1. Ag$_3$TaTe$_4$ (P$\bar{4}$3m, no. 215): r2SCAN meta-GGA electronic permittivity by r2SCAN 6.73
2. BaCaGa$_4$O$_8$ (P$\bar{3}$1m, no. 162): r2SCAN meta-GGA electronic permittivity by r2SCAN 3.37
3. CaZn$_2$O$_3$ (Cmc2$_1$, no. 36): r2SCAN meta-GGA electronic permittivity by r2SCAN 3.71
4. TiNbSbO$_6$ (P$\bar{1}$, no. 2): r2SCAN meta-GGA electronic permittivity by r2SCAN 5.88
5. AgIn$_2$AsTe$_2$ (I$\bar{4}$m2, no. 119): r2SCAN meta-GGA electronic permittivity by r2SCAN 12.26
6. MgCN$_2$ (R$\bar{3}$m, no. 166): r2SCAN meta-GGA electronic permittivity by r2SCAN 3.21
7. ScGaO$_3$ (P6$_3$cm, no. 185): r2SCAN meta-GGA electronic permittivity by r2SCAN 4.17
8. GeTe$_3$ (P2$_1$/c, no. 14): r2SCAN meta-GGA electronic permittivity by r2SCAN 15.28
9. ordered MgTe$_{0.75}$S$_{0.25}$ (P$\bar{4}$m2, no. 115): r2SCAN meta-GGA electronic permittivity by r2SCAN 4.79
10. perovskite CaSnO$_3$: r2SCAN meta-GGA electronic permittivity by r2SCAN 3.94
11. Sr2NbN3 (C2/c): r2SCAN meta-GGA electronic permittivity by r2SCAN 5.59
12. Zr$_3$O$_3$N$_2$ (Cmcm, no. 63): r2SCAN meta-GGA electronic permittivity by r2SCAN 5.36